DFT results

Q: What does SevenNet-l3i5 (machine-learned potential) give for ordered HgSnAs₀.₅Sb₁.₅ [Amm2]?
A: The maximum zone-centre phonon frequency ω_max of the modelled cell is 202.7 1/cm and the energy relative to the C2 ordering is 19.63 meV/atom.